Computed values

TPSSh run on SnCO2Cl (C2/m) finished: calculated VBM–CBM gap = 3.27 eV
r2SCANh run on GaLaOTe2 (Pca21) finished: calculated VBM–CBM gap = 1.12 eV
HSE06 hybrid DFT run on ordered Mg0.4Cd0.4Zn0.2Te (I-4m2) finished: calculated VBM–CBM gap = 2.17 eV
HSE06 hybrid DFT run on CuMo (P4/mmm), with the lattice vectors of MoIr finished: calculated VBM–CBM gap = 0.00 eV
HSE06 hybrid DFT run on Bi2O2S (Pnnm), under 4 GPa finished: calculated VBM–CBM gap = 1.52 eV
HSE06 hybrid DFT run on Ru3CuNi2Pt2 (Fmmm) finished: calculated VBM–CBM gap = 0.00 eV
AM05 run on Zr3N4 (R-3m) finished: calculated VBM–CBM gap = 1.00 eV; vs expt.: Zr3N4 (cubic Th3P4 type, I-43d): band gap = 1.6 eV (direct; spectroscopy combined with theory, soft X-ray spectroscopy)
DD-r2SCANH run on ordered Sc0.5In0.25Ga0.25N (P3m1), +1.6% uniaxial deformation along [0001], cell otherwise fixed finished: calculated VBM–CBM gap = 2.56 eV
OFR2 run on AlB2N3 (P-4m2) finished: calculated VBM–CBM gap = 2.46 eV
r2SCAN+SOC run on Rb2AgF3 (Immm) finished: calculated VBM–CBM gap = 2.63 eV
r2SCAN+rVV10 run on MnCu2SiSe4 (I-42m), ε_biax = +1.6% in the (001) plane, all other strains zero finished: calculated VBM–CBM gap = 0.90 eV
DFT-LDA run on NiCsH (Cmcm), with the lattice vectors of FrNiH finished: calculated VBM–CBM gap = 0.00 eV